First-principles data

Formula	Symmetry	Functional	Result
orthorhombic TlPbI2Cl	Cmcm, orthorhombic	r2SCAN shifted to the HSE06 gap with spin–orbit coupling	RI at 589 nm (along a) 2.95; refractive index for 589 nm light polarised parallel to the b-axis 2.83; nc(589 nm) 2.52
tetragonal SrEuGe2N4	I-4, tetragonal	r2SCAN shifted to the HSE06 gap	RI at 589 nm (polarization ⊥ c) 2.39; nc(589 nm) 2.25
SrRh2O6	P-31m	r2SCAN shifted to the HSE06 gap	RI at 589 nm (polarization ⊥ c) 2.54; nc(589 nm) 2.18
tetragonal Ca2FeO3Cl	P4/nmm, tetragonal	r2SCAN+U shifted to the HSE06 gap	RI at 589 nm (polarization ⊥ c) 2.03; nc(589 nm) 1.97
monoclinic Gd(TeO3)F	P2_1/m, monoclinic	r2SCAN shifted to the HSE06 gap	refractive index at 589 nm nearly normal to the bc plane 1.71; refractive index for 589 nm light polarised parallel to the b-axis 1.83; refractive index at 589 nm at 6° to the c axis 1.89
VClF	C2/m	r2SCAN+U+rVV10 shifted to the HSE06 gap	refractive index at 589 nm normal to the bc plane 1.75; refractive index for 589 nm light polarised parallel to the b-axis 1.79; nc(589 nm) 1.82
monoclinic CaSnI4	C2/m, monoclinic	r2SCAN+rVV10 shifted to the HSE06 gap	refractive index for 589 nm light polarised at an angle of 14° to the a-axis 2.40; refractive index at 589 nm at 15° to the c axis 2.49; refractive index for 589 nm light polarised parallel to the b-axis 2.49
C16H18CuO10	P-1	r2SCAN+rVV10 shifted to the HSE06 gap	refractive index at 589 nm nearly normal to the bc plane 1.52; refractive index at 589 nm at 17° to the c axis 1.79; real part of the refractive index at 589 nm with the electric field 38° off the b axis 1.98